Calculated properties

formula & symmetry & method & remark & formation enthalpy [eV per atom] \\
\hline
Al8 Co3 Cu4 Rh1 & Imm2 & LDA & doubtful: it includes the strain energy of another functional's geometry & -0.5 \\
RbLiZnO2 & I-4m2 & PBEsol+D3(BJ) & doubtful: it includes the strain energy of another functional's geometry & -1.6 \\
ScCuSnS3 & Cmc21 & r²SCAN & - & -1.2 \\
Au5 Pd7 & C2/m & r²SCAN & - & -0.1 \\
Be4 Bi1 P4 Sb3 Sn4 & P1 & AM05 & doubtful: it includes the strain energy of another functional's geometry & 0.0 \\
AgHg2InSeS3 & Cm & SCAN & doubtful: it includes the strain energy of another functional's geometry & -0.4 \\
Nb3V3GeSi2 & P-62m & r²SCAN & - & -0.6 \\
Ag3 Pd5 Sn4 Zr4 & P$\bar{4}$3m & rVV10 & doubtful: it includes the strain energy of another functional's geometry & -0.4 \\